Simulation summary

## molybdenite (MoS2) in No. 194, Se substituting for S, 2H polytype, at the measured lattice, charge 0, atom: S with 3 Mo at 2.40 Å, 3.4 Å from the defect
HSE06 ΔSCF on r2SCAN geometries results
remark: such values missed their lab check, which had only other elements
binding-energy shift of the S 2p photoemission peak from its position in the defect-free material: 0.03 eV